Simulation summary

[r²SCAN+rVV10] OH adsorbed on fluorinated α-Al2O3(0001), with 15.3 bridging F per nm², coverage 0.73 per nm², intact: d_min(H_ads···F_surf), nonbonded = 2.28 Å, largest O-H bond length change, adsorbed minus free molecule = 0.000 Å